formula & space group & functional & result \\
\hline
Sr$_{2}$MoO$_{5}$ & P1 & DFT-r2SCAN & effective mass of electrons 4.60 m_0 \\
Ta$_{6}$Cr$_{5}$Ru & Immm & DFT-r2SCAN & d$_{NN}$(Ta–Cr) 2.65 angstrom; d$_{NN}$(Ta–Ru) 2.71 angstrom \\
SrSc$_{4}$Cu$_{5}$ & P4/mmm & DFT-r2SCAN & plasma frequency ω$_{p}$ 4.30 eV; rms band velocity at the Fermi level 4.35 ×10⁵ m/s; product of electrical resistivity ρ and carrier mean free path λ 12.2 ×10⁻¹⁶ Ω m²; smallest intraband plasma frequency 2.70 eV; ω$_{p}$,max 4.90 eV; ρλ product along the best axis 9.66 ×10⁻¹⁶ Ω m² \\
CmB$_{4}$O$_{8}$ & C2/c & DFT-r2SCAN & Cm magnetic moment 6.21 Bohr magnetons \\